Simulation summary

r2SCAN+U gives Bi2NiUO8 (Cmmm) a ΔE_f of -1.77 eV atom⁻¹. r2SCAN+rVV10 predicts that the K-Sr-Cd-Bi compound K2SrCdBi2 (No. 26) has a ΔE_f of -0.69 eV atom⁻¹. r2SCAN predicts that the Ti-V-Pd compound Ti2VPd (No. 40) has a ΔE_f of -0.30 eV atom⁻¹. r2SCAN+rVV10 gives the francium cadmium telluride Fr2Cd2Te3 (No. 12) a ΔE_f of -0.86 eV atom⁻¹. r2SCAN+U+rVV10 predicts that K3WBr2Cl6 (No. 12) has a ΔE_f of -1.47 eV atom⁻¹. r2SCAN predicts that Sc11Ni4Ga9 (Cmmm) has a ΔE_f of -0.67 eV atom⁻¹. r2SCAN gives the Cu-Au-Al compound Cu3AuAl2 (No. 12) a ΔE_f of -0.18 eV atom⁻¹. r2SCAN predicts that the Zr-Cu-Zn compound Zr3CuZn8 (No. 160) has a ΔE_f of -0.23 eV atom⁻¹. r2SCAN+rVV10 gives Ac(SH)S (No. 14) a ΔE_f of -1.57 eV atom⁻¹. r2SCAN predicts that the Mg-Ag-Au compound Mg3AgAu4 (No. 123) has a ΔE_f of -0.48 eV atom⁻¹. r2SCAN predicts that the Mn-Fe-Ni compound MnFeNi4 (No. 12) has a ΔE_f of -0.09 eV atom⁻¹. r2SCAN predicts that the erbium palladium antimonide Er3Pd8Sb4 (No. 225) has a ΔE_f of -0.89 eV atom⁻¹. r2SCAN predicts that Cu5AuZn6 (Cmmm) has a ΔE_f of -0.12 eV atom⁻¹. r2SCAN gives the Ni-Rh-Ir compound NiRh4Ir (No. 36) a ΔE_f of 0.03 eV atom⁻¹. r2SCAN gives La2GeSi (Cmc21) a ΔE_f of -0.87 eV atom⁻¹. r2SCAN+rVV10 predicts that Au2GeBr6 (No. 15) has a ΔE_f of -0.36 eV atom⁻¹.